DFT results

Crystal, System, Theory, Remark, Result
the reaction Ru(MeCp)2* → Ru(MeCp)* + (MeCp)* on Ru(0001) precovered with 7.5 NH per nm², 1.59 nm² cell, harmonic transition-state theory on RPBE//rev-vdW-DF2, "the layer has a lower arrangement that the search missed; DFT didn't follow the whole path; may be too fast, as any rise to the separated fragments isn't counted", "common logarithm of the reaction probability per surface collision from the gas phase at 300 °C, layer blocking not included -32.9"
MoBr₄* dissociation to MoBr₃* + Br* on CH₃/Mo(110) with 7.1 CH₃ species/nm², 1.12 nm² cell, harmonic transition-state theory on RPBE//rev-vdW-DF2, "may be too fast, as any rise to the separated fragments isn't counted", "common logarithm of the reaction probability per surface collision from the gas phase at 300 °C, layer blocking not included -22.7"
the reaction MoO2Br2* → MoO2Br* + Br* on Si-terminated tetragonal MoSi2(112) precovered with 6.5 Br per nm², 1.24 nm² cell, harmonic transition-state theory on optB88-vdW//rev-vdW-DF2, "the same calculation in rev-vdW-DF2 missed its lab check on clean surfaces' barriers; the layer has a lower arrangement that the search missed; the surface itself rearranges; no saddle, and the path may rise further; may be too fast, as any rise to the separated fragments isn't counted", "common logarithm of the reaction probability per surface collision from the gas phase at 300 °C, layer blocking not included 0.0"
reaction Co(Me-amd)2* → Co(Me-amd)* + Me-amd* on Si-terminated CoSi2(111) precovered with 8.1 H per nm², "1.49 nm² cell, Me-amd: N,N'-dimethylacetamidinate", harmonic transition-state theory on optB88-vdW//rev-vdW-DF2, "the same calculation in rev-vdW-DF2 missed its lab check on clean surfaces' barriers; the layer has a lower arrangement that the search missed; the saddle has no imaginary mode on a rigid slab; may be too fast, as any rise to the separated fragments isn't counted", "common logarithm of the reaction probability per surface collision from the gas phase at 300 °C, layer blocking not included 0.0"
reaction Ir(EtCp)(chd)* → Ir(EtCp)* + chd* on Ir(211) precovered with 7.7 CO per nm², "1.82 nm² cell, chd: 1,3-cyclohexadiene", harmonic transition-state theory on optB88-vdW//rev-vdW-DF2, "the same calculation in rev-vdW-DF2 missed its lab check on clean surfaces' barriers; the barrier may be far too high, as the path may not begin at the reactant's lowest pose; the saddle has no imaginary mode on a rigid slab; may be too fast, as any rise to the separated fragments isn't counted", "common logarithm of the reaction probability per surface collision from the gas phase at 300 °C, layer blocking not included -0.1"
"Ru(CO)₄(ads) → Ru(CO)₃(ads) + CO(ads) on RuAl(100) (Al termination, H precoverage 13.0 nm⁻²)", 1.07 nm² cell, harmonic transition-state theory on optB88-vdW//rev-vdW-DF2, "the same calculation in rev-vdW-DF2 missed its lab check on clean surfaces' barriers; the saddle has no imaginary mode on a rigid slab; the layer rearranges into a higher form than its reference, and a lower one may exist; may be too fast, as any rise to the separated fragments isn't counted", "common logarithm of the reaction probability per surface collision from the gas phase at 300 °C, layer blocking not included 0.0"
reaction RuCl2(CO)3* → RuCl2(CO)2* + CO* on Ru/Si-terminated CsCl-type RuSi(110) precovered with 16.5 Ru per nm², 0.97 nm² cell, harmonic transition-state theory on rev-vdW-DF2, "this method missed its lab check on clean surfaces' barriers; the surface itself rearranges; the program warned about an electronic state; may be too fast, as any rise to the separated fragments isn't counted", log10 of the reactive uptake coefficient per gas-surface collision at T = 300 °C 0.0
reaction Rh(EtCp)(chd)* → Rh(chd)* + (EtCp)* on Rh(111) precovered with 7.6 CO per nm², "1.57 nm² cell, chd: 1,3-cyclohexadiene", harmonic transition-state theory on optB88-vdW//rev-vdW-DF2, "the same calculation in rev-vdW-DF2 missed its lab check on clean surfaces' barriers; a lower path may have been missed; any barrier to entering the layer is left out; DFT didn't follow the whole path; may be too fast, as any rise to the separated fragments isn't counted", "common logarithm of the reaction probability per surface collision from the gas phase at 300 °C, layer blocking not included 0.0"
the reaction SiH3N(CH3)2* → SiH2N(CH3)2* + H* on Ni-terminated δ-Ni2Si(100) (axes b < a < c) precovered with 5.7 CO per nm², 1.05 nm² cell, harmonic transition-state theory on RPBE//rev-vdW-DF2, "the layer rearranges into a higher form than its reference, and a lower one may exist; may be too fast, as any rise to the separated fragments isn't counted", "common logarithm of the reaction probability per surface collision from the gas phase at 300 °C, layer blocking not included -1.8"
splitting of surface-bound Si₃H₈ into adsorbed SiH₃SiH₂SiH₂ and one hydrogen adatom on the silicon-terminated (111) face of NiSi₂ precovered with 15.6 nickel atoms per square nanometer, 1.15 nm² cell, harmonic transition-state theory on r²SCAN+rVV10//rev-vdW-DF2, the same calculation in rev-vdW-DF2 missed its lab check on clean surfaces' barriers, log10 of the reactive uptake coefficient per gas-surface collision at T = 300 °C 0.0
reaction Cu(hfac)(cod)* → Cu(cyclo[CCH2CH2CHCHCH2CH2CH])(hfac)* + H* on Al-terminated θ-CuAl2(001) precovered with 1.6 hfac per nm², "1.83 nm² cell, cod: 1,5-cyclooctadiene, hfac: hexafluoroacetylacetonate", harmonic transition-state theory on RPBE//rev-vdW-DF2, "the barrier may be far too high, as the path may not begin at the reactant's lowest pose; the surface itself rearranges; the layer rearranges into a higher form than its reference, and a lower one may exist; may be too fast, as any rise to the separated fragments isn't counted", "common logarithm of the reaction probability per surface collision from the gas phase at 300 °C, layer blocking not included -30.0"
"elementary step RhF₆* → RhF₅* + F* on the H-precovered (12.6 per nm²) Si-terminated RhSi(011) surface of MnP type, axes b < a < c", 1.58 nm² cell, harmonic transition-state theory on r²SCAN+rVV10//rev-vdW-DF2, "the same calculation in rev-vdW-DF2 missed its lab check on clean surfaces' barriers; any barrier to entering the layer is left out; may be too fast, as any rise to the separated fragments isn't counted", "common logarithm of the reaction probability per surface collision from the gas phase at 300 °C, layer blocking not included 0.0"
surface reaction Ta(CH₃)₃Cl₂* → Ta(CH₃)₃Cl* + Cl* over Si-terminated TaSi₂(101̄2) with a preadsorbed Cl density of 7.9 per nm², 1.53 nm² cell, harmonic transition-state theory on optB88-vdW//rev-vdW-DF2, "the same calculation in rev-vdW-DF2 missed its lab check on clean surfaces' barriers; the layer has a lower arrangement that the search missed; the surface itself rearranges; counts from the reactant's rearranged layer; the top may be too high, as its layer is in a higher form than the reactant's; may include a further rebuilding of the surface; no saddle was found on the path; may be too fast, as any rise to the separated fragments isn't counted", "common logarithm of the reaction probability per surface collision from the gas phase at 300 °C, layer blocking not included -8.2"